DFT results

At the DFT-r2SCAN level, W2RuB6 [Cmcm] shows a R(58.4 nm) from TDDFT of 45.0 %, a R(30.4 nm) from TDDFT of 0.77 %, an absorption length at 58.4 nm (TDDFT) of 5.9 nm and an absorption length at 30.4 nm (TDDFT) of 22.7 nm. At the DFT-r2SCAN level, ordered W0.75Mo0.25Os [Pmm2] shows a R(58.4 nm) from TDDFT of 44.3 %, a R(30.4 nm) from TDDFT of 0.85 %, an absorption length at 58.4 nm (TDDFT) of 4.3 nm and an absorption length at 30.4 nm (TDDFT) of 13.8 nm.